First-principles data

Ir3TaMg2 [P-3m1, No. 164] was studied in DFT-r2SCAN, where its net moment equals 0.00 μB/atom.

Within DFT-r2SCAN, ordered Hg0.75Cd0.25S (001) [I-42m, No. 121] (remark: on (001), next to Hg and S) is found to have a barrier to splitting gaseous H2 in r2SCAN of 1.27 eV, an energy of H2's fragments side by side in r2SCAN of 0.53 eV and a transition-state energy for splitting H2 in r2SCAN of 1.27 eV.